{"formula": "GaS3Si", "sg": "#162", "xc": "r²SCAN+rVV10", "density ρ [g/cc]": 3.23, "energy relative to competing phases [meV atom⁻¹]": 107, "cohesive energy per atom [eV/atom]": 4.07}
{"formula": "HfO6Ti2", "sg": "#12", "xc": "r²SCAN", "density ρ [g/cc]": 5.95, "energy relative to competing phases [meV atom⁻¹]": 62, "cohesive energy per atom [eV/atom]": 7.06}
{"formula": "perovskite barium hafnium sulfide", "xc": "r²SCAN+rVV10", "density ρ [g/cc]": 5.62, "energy relative to competing phases [meV atom⁻¹]": -28, "cohesive energy per atom [eV/atom]": 5.79}
{"formula": "Au2SnSr2", "sg": "#71", "xc": "r²SCAN+rVV10", "density ρ [g/cc]": 8.49, "energy relative to competing phases [meV atom⁻¹]": 12, "cohesive energy per atom [eV/atom]": 3.79, "DOS at the Fermi level [per eV per atom]": 0.25}
{"formula": "PPb2Pd3", "sg": "#213", "xc": "r²SCAN", "density ρ [g/cc]": 11.37, "energy relative to competing phases [meV atom⁻¹]": 122, "cohesive energy per atom [eV/atom]": 3.80, "DOS at the Fermi level [per eV per atom]": 0.32}
{"formula": "Mo3W", "sg": "#72", "xc": "r²SCAN", "density ρ [g/cc]": 12.18, "energy relative to competing phases [meV atom⁻¹]": 380, "cohesive energy per atom [eV/atom]": 5.83, "DOS at the Fermi level [per eV per atom]": 0.83}
{"formula": "svabite (calcium arsenate fluoride)", "xc": "r²SCAN", "density ρ [g/cc]": 3.72, "energy relative to competing phases [meV atom⁻¹]": -26, "cohesive energy per atom [eV/atom]": 5.22, "observed": "density = 3.695 g/cm³ (svabite)"}
{"formula": "BaLa2O7Sc2", "sg": "#136", "xc": "r²SCAN", "density ρ [g/cc]": 5.85, "energy relative to competing phases [meV atom⁻¹]": -25, "cohesive energy per atom [eV/atom]": 6.84}
{"formula": "Hf3Ge2", "sg": "P4/mbm", "xc": "r²SCAN", "density ρ [g/cc]": 12.06, "energy relative to competing phases [meV atom⁻¹]": -13, "cohesive energy per atom [eV/atom]": 6.13, "DOS at the Fermi level [per eV per atom]": 0.61}
{"formula": "I5InSn2", "sg": "#140", "xc": "r²SCAN+rVV10", "density ρ [g/cc]": 5.60, "energy relative to competing phases [meV atom⁻¹]": 12, "cohesive energy per atom [eV/atom]": 2.62}
{"formula": "Li2PRb", "sg": "#59", "xc": "r²SCAN+rVV10", "density ρ [g/cc]": 2.35, "energy relative to competing phases [meV atom⁻¹]": -11, "cohesive energy per atom [eV/atom]": 2.56}
{"formula": "GeMnSc", "sg": "#189", "xc": "r²SCAN+rVV10", "density ρ [g/cc]": 5.59, "energy relative to competing phases [meV atom⁻¹]": -50, "cohesive energy per atom [eV/atom]": 4.61, "DOS at the Fermi level [per eV per atom]": 0.60}
{"formula": "Hf2O6Ti", "sg": "#136", "xc": "r²SCAN", "density ρ [g/cc]": 7.82, "energy relative to competing phases [meV atom⁻¹]": 50, "cohesive energy per atom [eV/atom]": 7.42}
{"formula": "Au2S2Sr", "sg": "#141", "xc": "r²SCAN", "density ρ [g/cc]": 7.42, "energy relative to competing phases [meV atom⁻¹]": 2, "cohesive energy per atom [eV/atom]": 3.96}
{"formula": "Al5BaCuPd", "sg": "#44", "xc": "r²SCAN", "density ρ [g/cc]": 4.76, "energy relative to competing phases [meV atom⁻¹]": -3, "cohesive energy per atom [eV/atom]": 3.97, "DOS at the Fermi level [per eV per atom]": 0.29}
{"formula": "Cu2PbS4Si", "sg": "#154", "xc": "r²SCAN", "density ρ [g/cc]": 5.09, "energy relative to competing phases [meV atom⁻¹]": 17, "cohesive energy per atom [eV/atom]": 3.97, "observed": "Cu2PbS4Si (α, trigonal): density = 5.0664 g/cm³ (calculated from X-ray cell)"}
{"formula": "Cu2Te4W", "sg": "#121", "xc": "r²SCAN+rVV10", "density ρ [g/cc]": 7.01, "energy relative to competing phases [meV atom⁻¹]": 34, "cohesive energy per atom [eV/atom]": 3.87}
{"formula": "NaZr3N4", "sg": "Pm-3m", "xc": "r²SCAN", "density ρ [g/cc]": 6.17, "energy relative to competing phases [meV atom⁻¹]": 113, "cohesive energy per atom [eV/atom]": 6.24, "DOS at the Fermi level [per eV per atom]": 0.13}
{"formula": "InSb2Te4", "sg": "R-3m", "xc": "r²SCAN+rVV10", "density ρ [g/cc]": 6.49, "energy relative to competing phases [meV atom⁻¹]": 37, "cohesive energy per atom [eV/atom]": 2.80, "DOS at the Fermi level [per eV per atom]": 0.45}
{"formula": "Co4Fe5", "sg": "#139", "xc": "r²SCAN", "density ρ [g/cc]": 8.34, "energy relative to competing phases [meV atom⁻¹]": 53, "cohesive energy per atom [eV/atom]": 4.84, "DOS at the Fermi level [per eV per atom]": 0.43}
{"formula": "CsHgTl4", "sg": "#187", "xc": "r²SCAN", "density ρ [g/cc]": 9.08, "energy relative to competing phases [meV atom⁻¹]": 58, "cohesive energy per atom [eV/atom]": 1.65, "DOS at the Fermi level [per eV per atom]": 0.47}
{"formula": "NdS8W6", "sg": "#148", "xc": "r²SCAN+rVV10", "density ρ [g/cc]": 9.10, "energy relative to competing phases [meV atom⁻¹]": 138, "DOS at the Fermi level [per eV per atom]": 0.33}
{"formula": "Hg2MgS3", "sg": "#44", "xc": "r²SCAN+rVV10", "density ρ [g/cc]": 5.90, "energy relative to competing phases [meV atom⁻¹]": 54, "cohesive energy per atom [eV/atom]": 2.76}
{"formula": "K3SbS3 (potassium thioantimonite)", "sg": "#198", "xc": "r²SCAN+rVV10", "density ρ [g/cc]": 2.69, "energy relative to competing phases [meV atom⁻¹]": -107, "cohesive energy per atom [eV/atom]": 3.29}
{"formula": "LiSn2Se3", "sg": "Immm", "xc": "r²SCAN+rVV10", "density ρ [g/cc]": 5.61, "energy relative to competing phases [meV atom⁻¹]": 25, "cohesive energy per atom [eV/atom]": 3.46, "DOS at the Fermi level [per eV per atom]": 0.35}
{"formula": "stillwellite-type lead borophosphate", "xc": "r²SCAN", "density ρ [g/cc]": 5.73, "energy relative to competing phases [meV atom⁻¹]": -7, "cohesive energy per atom [eV/atom]": 5.61}
{"formula": "CrGaO3", "sg": "#12", "xc": "r²SCAN", "density ρ [g/cc]": 5.35, "energy relative to competing phases [meV atom⁻¹]": 6, "cohesive energy per atom [eV/atom]": 5.22}
{"formula": "LaCu3", "sg": "Pnma", "xc": "r²SCAN", "density ρ [g/cc]": 7.80, "energy relative to competing phases [meV atom⁻¹]": 23, "cohesive energy per atom [eV/atom]": 4.05, "DOS at the Fermi level [per eV per atom]": 0.45}
{"formula": "Si4W3", "sg": "#139", "xc": "revTPSS", "density ρ [g/cc]": 11.58, "DOS at the Fermi level [per eV per atom]": 0.15}
{"formula": "In3PTe3", "sg": "#160", "case": "spin polarisation off", "xc": "r²SCAN", "density ρ [g/cc]": 5.35, "cohesive energy per atom [eV/atom]": 2.88}
{"formula": "Sc2V3O8", "sg": "Cmc21", "xc": "r²SCAN", "density ρ [g/cc]": 4.22, "energy relative to competing phases [meV atom⁻¹]": 58, "cohesive energy per atom [eV/atom]": 6.52}
{"formula": "TlMn2S4", "sg": "P2/m", "xc": "HSEsol", "density ρ [g/cc]": 4.64, "energy relative to competing phases [meV atom⁻¹]": 121}